Computed values

## Pr3Au5In [Pmn21]
r²SCAN results
density: 11.82 g/cm³
energy above competing phases: 13 meV/atom
states at Fermi level: 0.51 per eV per atom

## Au2Ga2Sb [P63/mmc]
r²SCAN results
density: 10.38 g/cm³
energy above competing phases: 56 meV/atom
cohesive energy: 3.15 eV/atom
states at Fermi level: 0.34 per eV per atom

## Li2IrGa [F-43m]
r²SCAN results
density: 8.74 g/cm³
energy above competing phases: -8 meV/atom
cohesive energy: 3.73 eV/atom
states at Fermi level: 0.27 per eV per atom

## double perovskite Ba2CaMoO6
r²SCAN results
density: 5.70 g/cm³
energy above competing phases: -47 meV/atom
cohesive energy: 5.82 eV/atom

## MnCr2O8 [C2/m]
r²SCAN+rVV10 results
density: 3.54 g/cm³
energy above competing phases: 35 meV/atom
cohesive energy: 4.84 eV/atom

## Gd3BiO3 [C2/m]
r²SCAN results
density: 8.80 g/cm³
energy above competing phases: 7 meV/atom
cohesive energy: 6.22 eV/atom

## Si63C [P-43m], spin-restricted
HSE06 results
density: 2.34 g/cm³

## Sc2TiN [Immm]
r²SCAN results
density: 3.71 g/cm³
energy above competing phases: 65 meV/atom
cohesive energy: 5.42 eV/atom
states at Fermi level: 0.66 per eV per atom

## Ga3Ge [Fm-3m]
r²SCAN results
density: 6.38 g/cm³
energy above competing phases: 270 meV/atom
cohesive energy: 2.83 eV/atom
states at Fermi level: 0.43 per eV per atom

## Er2SnI2 [R-3m]
HSE06+D3 results
density: 7.22 g/cm³
energy above competing phases: 20 meV/atom

## ordered Ga1.5Al0.5O3 [R-3]
r²SCAN results
density: 5.90 g/cm³
energy above competing phases: 21 meV/atom
cohesive energy: 5.29 eV/atom

## Y3U2O10 [C2/m]
r²SCAN results
density: 7.95 g/cm³
energy above competing phases: 2 meV/atom
cohesive energy: 7.20 eV/atom

## CuIn2Se4 [Fd-3m]
r²SCAN+rVV10 results
density: 6.10 g/cm³
energy above competing phases: 47 meV/atom
cohesive energy: 3.39 eV/atom
states at Fermi level: 0.54 per eV per atom

## CaBi2Te4 [R-3m]
r²SCAN+rVV10 results
density: 6.67 g/cm³
energy above competing phases: 23 meV/atom
cohesive energy: 3.19 eV/atom

## WC-type HfS [P-6m2]
r²SCAN results
density: 10.22 g/cm³
energy above competing phases: -153 meV/atom
cohesive energy: 6.39 eV/atom
states at Fermi level: 0.06 per eV per atom

## Cs13Nb2In6As10 [P-1]
r²SCAN+rVV10 results
density: 4.83 g/cm³
energy above competing phases: 14 meV/atom
cohesive energy: 2.90 eV/atom
measured: density = 4.874 g/cm³ (triclinic, calculated from X-ray cell)

## wurtzite zinc sulfide [P63mc]
r²SCAN results
density: 4.13 g/cm³
cohesive energy: 3.19 eV/atom
measured: density = 4.09 g/cm³ (wurtzite 2H, X-ray density); ZnS (phase not stated): cohesive energy = 147 kcal/mol (four-coordinate structure)

## bixbyite lanthanum oxide
r²SCAN+rVV10 results
density: 5.93 g/cm³
cohesive energy: 7.12 eV/atom
measured: density = 5.898 g/cm³ (cubic); La2O3 (P-3m1): cohesive energy = 7.052 eV per atom (heats of formation)

## 1T-hafnium disulfide, spin-restricted
rev-vdW-DF2 results
density: 6.08 g/cm³
measured: HfS2 (P-3m1): density = 6.03 g/cm³

## Ta3Se4 [R-3]
r²SCAN+rVV10 results
density: 8.92 g/cm³
energy above competing phases: 111 meV/atom
cohesive energy: 5.85 eV/atom
states at Fermi level: 0.52 per eV per atom

## BiInTe [Pnma]
r²SCAN results
density: 6.91 g/cm³
energy above competing phases: -8 meV/atom
cohesive energy: 2.64 eV/atom

## Y4GeN3 [P63/mmc]
r²SCAN results
density: 5.78 g/cm³
energy above competing phases: 75 meV/atom
cohesive energy: 5.98 eV/atom
states at Fermi level: 0.14 per eV per atom

## Bi3Te [Pmm2]
r²SCAN+rVV10 results
density: 9.29 g/cm³
energy above competing phases: 93 meV/atom
cohesive energy: 2.56 eV/atom
states at Fermi level: 0.73 per eV per atom

## NaTl3S2 [Pmc21]
r²SCAN+rVV10 results
density: 7.25 g/cm³
energy above competing phases: 39 meV/atom
cohesive energy: 2.98 eV/atom

## CuCrP2Se6 [C2/c]
r²SCAN+rVV10 results
density: 4.88 g/cm³
energy above competing phases: -18 meV/atom
cohesive energy: 3.45 eV/atom

## open-framework silicon (Si24)
r²SCAN results
density: 2.15 g/cm³
energy above competing phases: 111 meV/atom
cohesive energy: 4.56 eV/atom
measured: density = 2.163 g/cm³ (Si24); Si (diamond, Fd-3m): cohesive energy = 4.55 eV per atom

## La4Ag3Ga [Pmm2]
r²SCAN results
density: 6.91 g/cm³
energy above competing phases: 34 meV/atom
cohesive energy: 3.74 eV/atom
states at Fermi level: 0.97 per eV per atom

## Cu2CdSiSe4 [Pmn21]
r²SCAN results
density: 5.40 g/cm³
energy above competing phases: -2 meV/atom
cohesive energy: 3.43 eV/atom

## Zr3SiC [Cmcm]
r²SCAN results
density: 6.04 g/cm³
energy above competing phases: 29 meV/atom
cohesive energy: 6.75 eV/atom
states at Fermi level: 0.52 per eV per atom

## Zr2TlN [P63/mmc]
r²SCAN results
density: 9.41 g/cm³
energy above competing phases: -23 meV/atom
cohesive energy: 5.68 eV/atom
states at Fermi level: 0.43 per eV per atom
measured: density = 9.6 g/cm³ (M2AX (211 MAX phase), theoretical density from lattice parameters)

## ordered Mg0.8Zn0.2Se [Cmc21]
r²SCAN+rVV10 results
density: 3.66 g/cm³
energy above competing phases: 23 meV/atom
cohesive energy: 3.57 eV/atom

## CaHg2 [P6/mmm]
r²SCAN+rVV10 results
density: 9.95 g/cm³
energy above competing phases: -36 meV/atom
cohesive energy: 1.78 eV/atom
states at Fermi level: 0.42 per eV per atom